Simulation summary

SevenNet-l3i5 (machine-learned potential) predicts that Ir replacing Ta (Ir$_{Ta}$) (next to 3 N and 3 O) in TaNO [C2/m, #12] (sublattice concentration 1/12) has a substitution energy of 6.76 eV.

r2SCAN+SOC predicts that Pb replacing Ga (Pb$_{Ga}$) (site 2 of 2) in Rh$_4$CuZnGa$_2$ [P4/mmm, #123] (sublattice concentration 1/8) has a substitution energy of 1.86 eV.

BLYP gives Mg replacing Cd (Mg$_{Cd}$) in CdAs$_2$ (cadmium diarsenide) [I4$_1$22, #98] (sublattice concentration 1/8) (remark: doubtful: it includes the strain energy of another functional's geometry) a substitution energy of -0.97 eV.

MACE-MPA-0 (machine-learned potential) predicts that Sn substituting for In (site 4 of 6) in Au5Ag2In6Sb2 [P1] (1 in 12) has a substitution energy of 0.07 eV.

PET-OMat-S (machine-learned potential) predicts that Te replacing S (Te$_{S}$) in Y$_5$Se$_5$S$_2$ [C2/m, #12] (sublattice concentration 1/6) has a substitution energy of 1.52 eV.

PET-OMat-S+D3(BJ) (machine-learned potential) predicts that Zn substituting for Al (next to 2 As and 2 P) in Al3PAs2 [I-4m2] (1 in 15) has a substitution energy of 1.04 eV.

optPBE-vdW gives In replacing Si (In$_{Si}$) in SiSb$_4$Te$_7$ [P-3m1, #164] (sublattice concentration 1/4) a substitution energy of -0.88 eV.

PET-OMat-S (machine-learned potential) gives Ba replacing Ca (Ba$_{Ca}$) in orthorhombic perovskite calcium titanate (sublattice concentration 1/8) a substitution energy of 1.12 eV.

r2SCAN gives Zn substituting for Ag (next to 5 Ag and 7 Au) in Au7Ag5 [C2/m] (1 in 15) a substitution energy of -0.12 eV.

r2SCAN predicts that Lu replacing U (Lu$_{U}$) in USi$_3$ (uranium trisilicide) [Pm-3m, #221] (sublattice concentration 1/8) has a substitution energy of 0.48 eV.

r2SCAN gives S substituting for I (next to 4 K and 2 Na) in K3Na2I5 [Immm] (1 in 15) a substitution energy of 2.63 eV.

r2SCAN predicts that Nb replacing Ru (Nb$_{Ru}$) in Sr$_3$CoRuO$_6$ [R-3c, #167] (sublattice concentration 1/4) has a substitution energy of -5.58 eV.

WC predicts that Zn replacing Hg (Zn$_{Hg}$) (site 2 of 2) in CdHgTe$_2$ [P3m1, #156] (sublattice concentration 1/8) (remark: doubtful: it includes the strain energy of another functional's geometry) has a substitution energy of -0.24 eV.

SCAN+rVV10 gives Rh replacing Ir (Rh$_{Ir}$) in A15 Mo$_3$Ir (sublattice concentration 1/8) a substitution energy of 0.63 eV.

r2SCAN+SOC predicts that Ag substituting for Pd (14-fold site) in Mg2Pd5P2 [P4/mmm] (1 in 20) (remark: doubtful: it includes the strain energy of another functional's geometry) has a substitution energy of 0.69 eV.

PET-OMAD-S+D3(BJ) (machine-learned potential) gives In replacing Hg (In$_{Hg}$) (site 1 of 3) in MgHg$_3$Zn$_2$Te$_6$ [P3m1, #156] (sublattice concentration 1/9) a substitution energy of -0.29 eV.